## Lu4SiCCl4 in P2/m, No. 10
PBEsol+D3(BJ) results
atomic volume: 20.6 Å³/atom

## ScLa2Ge2 in P4/mbm, No. 127
PET-OMat-S (machine-learned potential) results
atomic volume: 26.3 Å³/atom

## IrTe5 in C2/m, No. 12
r2SCAN meta-GGA results
atomic volume: 28.8 Å³/atom

## RbCsSe in P4/nmm, No. 129
r2SCAN meta-GGA results
atomic volume: 46.8 Å³/atom

## Zn2In2PNO2 in Pm
SevenNet-l3i5 (machine-learned potential) results
atomic volume: 16.2 Å³/atom

## Cu2SiSeTe2 in Cmc21
r2SCAN meta-GGA results
atomic volume: 24.1 Å³/atom

## NbS2 in R-3m
r²SCAN+D3(BJ) results
atomic volume: 19.7 Å³/atom

## BiLa4As2Te in P2/m, No. 10
DFT (PBEsol) results
atomic volume: 31.1 Å³/atom

## PdYAs in Pnma, No. 62
MS0 results
atomic volume: 18.9 Å³/atom

## VSe5 in Cmcm
rVV10 results
atomic volume: 24.7 Å³/atom

## Ba2NiP in R3m
DFT (PBEsol) results
atomic volume: 31.0 Å³/atom

## SnInCuSe4 in Imma, No. 74
PET-OMAD-S (machine-learned potential) results
atomic volume: 23.7 Å³/atom